Within r²SCAN on HSE06 geometries, the V_O–Ti_Mg complex in magnesium oxide (Fm3̄m, No. 225) (charge +1, spin 1/2, about C2v symmetry, nucleus: Mg with 5 O at 2.06 to 2.10 Å, 4.23 Å from the atom with the most spin) (remark: the isotropic part lacks core polarization) is found to have an A_iso(²⁵Mg) of 3.73 MHz and an anisotropic ²⁵Mg hyperfine coupling constant b (A∥ = a + 2b) of 0.23 MHz.